compound	system	functional	remark	AR_↑ [fΩ m²]	spin-resolved specific resistance (spin down) [fΩ m²]
Mn occupying Al sites at a symmetric tilt boundary in CsCl-type NiAl (Σ = 5, boundary plane (310), tilt axis [001])	3.86 solutes per nm² of boundary	r2SCAN + Landauer transport	this method missed its lab check on pure metals' clean boundaries; what a magnetic solute adds depends strongly on the functional; may not be converged	1.12	1.50
the bcc W(110) / 1 atomic plane of hcp Ti(0001) / bcc W(110) junction	listed from the bottom up, matched at 15:14:15 surface cells, strained by up to 1.3%, close-packed rows parallel	r2SCAN + Landauer transport	this method missed its lab check on sharp joins of pure metals; an idealized interface; a layer is distorted or partly rebuilt	2.33	2.33
Mn segregated to the Σ11 (332)[1-10] symmetric tilt GB in face-centred cubic Cu	substituted for Cu, areal solute concentration 3.34 atoms/nm²	PBEsol + Landauer transport	the same calculation in r2SCAN missed its lab check on pure metals' clean boundaries; the functionals differ widely on the added resistance; what a magnetic solute adds depends strongly on the functional; may not be converged	0.415	0.708
Σ11 (113) symmetric tilt grain boundary about the [1-10] axis in fluorite CoSi₂, with Co substituting for Si	1.07 solutes per nm² of boundary	r2SCAN + Landauer transport	this method missed its lab check on pure metals' clean boundaries; what a magnetic solute adds depends strongly on the functional; the functionals differ on the solute's moment; may not be converged	3.32	3.45
Mn at the Σ7 (321)[-111] symmetric tilt grain boundary in fcc Rh	substituting for Rh, 1.23 solute atoms per nm²	r2SCAN + Landauer transport	this method missed its lab check on pure metals' clean boundaries; what a magnetic solute adds depends strongly on the functional; may not be converged	1.07	1.09
Mn at the Σ9 (114)[1-10] symmetric tilt grain boundary in bcc Mo	substituting for Mo, 2.37 solute atoms per nm²	r2SCAN + Landauer transport	this method missed its lab check on pure metals' clean boundaries; what a magnetic solute adds depends strongly on the functional; the functionals differ on the solute's moment; may not be converged	1.87	1.66
Σ3 (552)/(112)[1-10] asymmetric tilt grain boundary in CsCl-type RuAl	-	PBEsol + Landauer transport	the same calculation in r2SCAN missed its lab check on pure metals' clean boundaries; its magnetic state is unsure	3.03	3.03
the (33-61) twin boundary in WC-type TaN	-	PBEsol + Landauer transport	the same calculation in r2SCAN missed its lab check on pure metals' clean boundaries; sensitive to the cell, as the crystal has few channels	106	218
C11b MoSi₂(110) homojunction with an interfacial fluorine coverage of 2.8 atoms/nm²	written bottom/top, parallel close-packed rows	LDA + Landauer transport	the same calculation in r2SCAN missed its lab check on sharp joins of pure metals; an idealized interface; sensitive to the cell, as the crystal has few channels; its magnetic state is unsure	32.2	38.3
fcc iridium(111) electrodes sandwiching roughly 10 Å of melt-quenched Ti₂ON	lowest-energy configuration among 3 small samples, ordered bottom → top, parallel close-packed directions, leads aligned to each other	PBEsol + Landauer transport	the same calculation in r2SCAN missed its lab check on sharp joins of pure metals; a learned potential made the glass; its magnetic state is unsure	10.2	10.2
Σ7 (321) twin boundary in B20 CoSi	-	r2SCAN + Landauer transport	this method missed its lab check on pure metals' clean boundaries; sensitive to the cell, as the crystal has few channels; may not be converged	63.4	80.2
Mo/MoO₂/Mo sandwich with bcc (110) leads and ~10 Å of melt-quenched MoO₂	lowest-energy structure of 3 small-cell samples, stack written from bottom to top, close-packed directions parallel	PBEsol + Landauer transport	the same calculation in r2SCAN missed its lab check on sharp joins of pure metals; a learned potential made the glass; the film has reacted with the leads; its magnetic state is unsure	13.5	17.1
hcp Ti(0001) / C54 TiSi2(001) junction	stack given bottom-up, 19 surface cells matched to 7, strains of up to 0.9%, close-packed rows twisted 11° from one crystal to the next, shortest axis a, longest axis c	PBEsol + Landauer transport	the same calculation in r2SCAN missed its lab check on sharp joins of pure metals; an idealized interface; may not be converged; its magnetic state is unsure	6.89	6.90
Ti substituting for Al at the Σ5 (210)[001] symmetric tilt grain boundary in L12 Al3Sc	2.68 solute atoms per nm²	LDA + Landauer transport	the same calculation in r2SCAN missed its lab check on pure metals' clean boundaries; what a magnetic solute adds depends strongly on the functional; the functionals differ on the solute's moment; may not be converged; its magnetic state is unsure	5.28	5.21
the bcc Mo(110) / 9 atomic planes of O-terminated monoclinic MoO2(010) / bcc W(110) junction	listed from the bottom up, matched at 12:3:12 surface cells, strained by up to 3.8%, each crystal's close-packed rows turned from the last one's by 12° then 12°	LDA + Landauer transport	the same calculation in r2SCAN missed its lab check on sharp joins of pure metals; an idealized interface; a layer is distorted or partly rebuilt; its magnetic state is unsure; a lower structure may exist	7.57	7.57
Co substituting for Si at the (011) twin boundary in C54 TiSi2	3.53 solute atoms per nm², with a the shortest axis and c the longest	r2SCAN + Landauer transport	this method missed its lab check on pure metals' clean boundaries; what a magnetic solute adds depends strongly on the functional; the functionals differ on the solute's moment; may not be converged	3.51	3.47